| crystal | symmetry | system | theory | result |
|---|---|---|---|---|
| Hf3Pd4Ge2As2 | Immm | - | r2SCAN | volume 17 Å³ per atom |
| layered LiRhO2 | - | - | r2SCAN+rVV10 | volume 9 Å³ per atom |
| Sb2TeSe2 | R3m | - | the study of doping limits (r2SCAN+rVV10, against HSE06's band edges) | n-type doping limit below the conduction-band bottom 0.21 eV; p-type doping limit above the valence-band top -0.26 eV |
| MgSc2O4 | Fd-3m | H_i defect | r2SCAN, against HSE06's band edges | defect's donor level, below the conduction-band bottom 1.31 eV; defect's acceptor level, above the valence-band top 4.42 eV; defect's deepest level, from the nearer band edge 1.31 eV; formation energy of interstitial H⁺ at the valence-band top, from H2 gas -1.74 eV |